Within DFT-r2SCAN, the (110) facet of ScRh2Cd in Fm-3m is found to have a work function φ of 4.2 eV. The (10-2) facet of Sc3TeS in P2_1/m was studied in DFT-r2SCAN, where its work function φ equals 3.1 eV. Within DFT-r2SCAN, the (150) surface of YGe3 in Cmcm is found to have a work function φ of 3.9 eV. The (10-12) facet of Nb5Si3B in P6_3/mcm was studied in DFT-r2SCAN, where its work function φ equals 4.2 eV. Within DFT-PBEsol, the (10-12) facet of hP12-tungsten diboride is found to have a work function φ of 4.8 eV. Within DFT-r2SCAN, the (150) facet of Fe3Al2Si4 in Cmcm (NM calculation) is found to have a work function φ of 4.8 eV. The (301) facet of TaPt4 in I4/m was studied in DFT-r2SCAN, where its work function φ equals 4.9 eV. The (101) facet of Y2Pd4Zn3 in Cmce was studied in DFT-r2SCAN, where its work function φ equals 4.1 eV. Within r2SCAN+rVV10, the (10-10) facet of Sc3InN2 in P6_3/mmc is found to have a work function φ of 3.3 eV. Within DFT-r2SCAN, the (2-1-12) facet of Zr6O in P-31m is found to have a work function φ of 3.3 eV. The (100) facet of FeCo2Sn3 in Pmma was studied in DFT-r2SCAN, where its work function φ equals 4.1 eV. Within DFT-r2SCAN, the (11-1) facet of Ag2CoO5 in C2/c is found to have a work function φ of 6.4 eV. Within r2SCAN+rVV10, the (010) facet of NdTeSe2 in Cmcm is found to have a work function φ of 5.1 eV. The (31-2) facet of Sc5Te4Se in C2/m was studied in DFT-r2SCAN, where its work function φ equals 3.0 eV. Within r2SCAN+rVV10, the (100) surface of Zr4TiSiSb2 in I4/mcm is found to have a work function φ of 4.0 eV. The (211) surface of Cr3Si in Pm-3n (no spin) was studied in DFT-r2SCAN, where its work function φ equals 4.5 eV. As measured, Cr3Si (phase not stated) has a work function of 3.23 eV (1400 K, thermionic emission). Within DFT-r2SCAN, the (001) facet of HfTa2N in P4/nmm is found to have a work function φ of 3.0 eV. Within DFT-r2SCAN, the (10-12) facet of V2AlN in P6_3/mmc is found to have a work function φ of 3.9 eV. Within DFT-r2SCAN, the (130) facet of Nb3GaSi in Cmmm is found to have a work function φ of 4.4 eV. Within DFT-r2SCAN, the (112) facet of NbRh in P4/mmm is found to have a work function φ of 3.9 eV. Within r2SCAN+rVV10, the (001) facet of Ta2VSe2S4 in C2/m is found to have a work function φ of 5.6 eV. Within DFT-r2SCAN, the (21-3) facet of Ta3Ni7 in P-1 (NM calculation) is found to have a work function φ of 4.8 eV. The (11-20) facet of NbCoRu in P6_3/mmc was studied in DFT-r2SCAN, where its work function φ equals 4.7 eV. The (310) facet of A15 Mo3Pt in Pm-3n was studied in r2SCAN+rVV10, where its work function φ equals 4.5 eV. The (211) facet of Ta3Ga2 in P4/mbm was studied in DFT-r2SCAN, where its work function φ equals 4.5 eV. Within DFT-r2SCAN, the (105) facet of Rh5CdGa4 in P4/mmm is found to have a work function φ of 4.8 eV. The (01-18) facet of La4Te3S in R-3m was studied in DFT-r2SCAN, where its work function φ equals 2.7 eV. The (103) surface of Sc3Bi2S in Immm was studied in DFT-r2SCAN, where its work function φ equals 3.8 eV. Within DFT-r2SCAN, the (311) facet of D03 Fe3Ga in Fm-3m is found to have a work function φ of 4.0 eV. The (20-1) facet of Nb2PdTe6 in C2/m was studied in r2SCAN+rVV10, where its work function φ equals 5.1 eV. Within DFT-PBEsol, the (310) surface of Ti3B2 in P4/mbm is found to have a work function φ of 4.0 eV. Within DFT (LDA), the (0001) facet of Ga2Sb2Te5 in P-3m1 is found to have a work function φ of 5.0 eV.